Calculated properties

With r2SCAN, we obtain for SrMg2O3 (P-3m1, no. 164) a C13 of 65.77 GPa, a C33 of 297.1 GPa, a C44 of 89.85 GPa, a VRH Poisson's ratio of 0.246, a longitudinal acoustic velocity (polycrystalline average) of 7.372 km s⁻¹ and a shear sound speed (polycrystalline) of 4.277 km s⁻¹.
Calculations on GeC2N4 (Pn-3m) (on the lattice of SiC2N4) with HSE06 yield an average nearest-neighbor distance of 1.248 Å and an average distance from the Ge site to its 4 nearest neighbors of 1.701 Å.
Calculations on Zn2SrO3 (Immm, no. 71) with PBEsol yield a K0 of 130 GPa.
Calculations on Al3Zr3Si2C4 (P-3m1, no. 164) with PET-OMat-S (machine-learned potential) yield a volume of 13.7 Å³/atom.
With HSE06, we obtain for SnSc2MgO6 (R3, no. 146) a calculated minimum direct energy gap of 5.576 eV.
With HLE17, we obtain for NiZnY2B2N2 (P-4m2, no. 115) a calculated bandgap of 0.00 eV.
With AM05, we obtain for Al5CoY (P4/mmm, no. 123) an E_f of -0.46 eV/atom.
Calculations on AlCoRuHf (F-43m, no. 216) with HSE06 (remark: without LO-TO splitting) yield a highest-frequency Γ mode without LO–TO splitting of 297 cm^-1.